Computed values

Compound	Symmetry	Case	Functional	Remark	Result
La8SiSb5	I-4	neutral La vacancy (3-fold site), 28-atom cell	TM	-	electronic density of states near the Fermi level (within about 0.4 eV) 0.803 states/eV per atom
K2GeF6	Fm-3m	(110) surface, 8.7 Å film	r²SCAN+D3(BJ)	-	computed smallest valence-to-conduction band gap at the same k-point 7.276 eV
O9ScSr3Ti2	#164	F_O center (next to 2 Ti), 1/18 substitution	SCAN+rVV10	doubtful: it includes the strain energy of another functional's geometry	substitution energy E_sub -3.3 eV
Mn3Ni2Re3Si8Y4	#121	-	DFT (PBEsol)	-	cell volume per atom 16 A^3/atom